Calculated properties

## orthorhombic Co4PdLa in Cmmm, #65
MACE-MPA-0 (machine-learned potential) results
remark: without LO-TO splitting
highest Γ-point phonon frequency: 242 cm^-1

## tetragonal Ga2MnS4 in I-4, #82, +3% equibiaxial strain in (001), other strain components zero
DFT-HSE06 results
magnetic moment: 0.71 μB/atom

## epsilon-InSe in P-6m2, at 6 GPa
r2SCAN+D3(BJ) results
relative volume variation: -12.99 %

## NbRhAg2 in P4/mmm, on the lattice of NbRhCo2
DFT (LDA) results
C44: 265.5 GPa

## MgCdS2 in P-4m2, -1.2% biaxial strain in the (001) plane
DFT-PBEsol results
theoretical Eg: 2.02 eV

## rhombohedral Mo2N in R-3m, #166, at p = 4 GPa
HISS results
density of states N(E) averaged over approximately EF ± 0.2 eV: 0.386 states/eV per atom
Fermi velocity averaged over the Fermi surface: 4.958 10⁵ m/s

## rhombohedral Ni2Mo3V3 in R32, #155
DFT-PBEsol results
theoretical Eg: 0.00 eV

## rhombohedral BaS2O6 in R3, #146
optPBE-vdW results
average volume per atom: 19.5 A^3/atom

## tetragonal Sc3S4 in I4/mmm, #139, +1.6% equibiaxial strain in (100), other strain components zero
DFT-r2SCAN results
theoretical Eg: 0.00 eV

## rhombohedral LaFBrI in R3m, #160
rVV10 results
remark: doubtful
average electron effective mass: 1.94 m0

## monoclinic PtNbGe in P2_1/m, #11
DFT-r2SCAN results
compression modulus: 187 GPa

## tetragonal PtCo3Fe2 in P4mm, #99
SevenNet-0 (machine-learned potential) results
remark: doubtful: it relaxed to a cell whose proportions differ from the given one's by over 8%
E_f: 0.02 eV/atom